Calculated properties

1. TbZr<sub>3</sub>NbGa<sub>3</sub> [C2/m, #12]: DFT (PBE) bulk elastic modulus 102 GPa
2. silver trifluoride (AgF<sub>3</sub>) [R-3c, #167]: r2SCAN meta-GGA mass density 4.51 g/cm3, ΔE vs. competing phases -40 meV atom⁻¹
3. WSi2N4 [P63/mmc]: HSE06 hybrid DFT calculated electronic band gap 2.62 eV
4. Gd<sub>2</sub>Os<sub>2</sub>Al [Cmmm, #65]: DFT (PBE) largest atomic magnetic moment 7.01 μ_B, saturation magnetisation μ_0M_s 0.00 T, abs(P(E<sub>F</sub>)) 0.0 %, min(E<sub>non</sub>-FM) − E<sub>FM</sub> -7 meV per magnetic atom
5. AgBiOBr2 [P4/nmm]: r²SCAN+rVV10 V/N 22.1 A^3/atom
6. Li<sub>3</sub>PdF<sub>5</sub> [Cmcm, #63]: r2SCAN meta-GGA heat of formation -2.52 eV/atom
7. V<sub>2</sub>FeBe<sub>3</sub> [P6<sub>3</sub>/mmc, #194]: r2SCAN meta-GGA heat of formation -0.15 eV/atom
8. CuFe<sub>3</sub>O<sub>6</sub> [R3, #146]: r2SCAN meta-GGA calculated electronic band gap 0.45 eV
9. lithium cobalt vanadate (LiCoVO<sub>4</sub>) [Imma, #74], element: Co: PBEsol+U+V (U and V by linear response) energy gap at the PBEsol+U+V level 3.93 eV
10. LiCu<sub>3</sub>S<sub>2</sub> [P1, #1]: r2SCAN meta-GGA mass density 4.09 g/cm3, cohesive energy per atom 3.66 eV/atom
11. tetragonal lanthanum oxychloride: r2SCAN meta-GGA net spin moment 0.00 μB per atom
12. Ho<sub>2</sub>CoPa<sub>4</sub>O<sub>14</sub> [P4<sub>2</sub>/mnm, #136]: r²SCAN+U heat of formation -3.69 eV/atom
13. AsBr3Cl14 [R3]: r²SCAN+D4 heat of formation -0.29 eV/atom
14. TiV<sub>2</sub>Si<sub>3</sub> [P6<sub>3</sub>/mmc, #194]: r2SCAN meta-GGA heat of formation -0.20 eV/atom
15. BaAs<sub>2</sub>O<sub>6</sub> [I4<sub>1</sub>22, #98]: r2SCAN meta-GGA calculated electronic band gap 3.63 eV
16. manganese germanium nitride (MnGeN<sub>2</sub>) [Pna2<sub>1</sub>, #33]: r2SCAN meta-GGA V/N 11.8 A^3/atom
17. zinc thioaluminate (ZnAl<sub>2</sub>S<sub>4</sub>) [P3m1, #156]: DD-RSH-CAM with spin-orbit coupling calculated electronic band gap 1.75 eV; vs experimental value: ZnAl2S4 (layered hexagonal): band gap 4.36 eV
18. Sr<sub>5</sub>CuF<sub>12</sub> [Cmm2, #35]: r2SCAN meta-GGA heat of formation -3.78 eV/atom
19. NaCaAlF<sub>6</sub> [P321, #150]: r2SCAN meta-GGA net spin moment 0.00 μB per atom
20. GaAl3O6 [P2]: DFT (PBE) bulk elastic modulus 223 GPa
21. Cs2CrVF6 [I4/mmm]: r²SCAN+U largest atomic magnetic moment 3.12 μ_B, saturation magnetisation μ_0M_s 0.00 T, min(E<sub>non</sub>-FM) − E<sub>FM</sub> -19 meV per magnetic atom
22. MgV<sub>2</sub>N<sub>4</sub> [P-3m1, #164]: r²SCAN+rVV10 V/N 11.0 A^3/atom
23. NiIr5Si4 [P-3m1]: r2SCAN meta-GGA net spin moment 0.00 μB per atom
24. ZrMnFe [Imma]: r2SCAN meta-GGA mass density 7.29 g/cm3, ΔE vs. competing phases 53 meV atom⁻¹, cohesive energy per atom 4.66 eV/atom, density of states at the Fermi energy 0.76 per eV per atom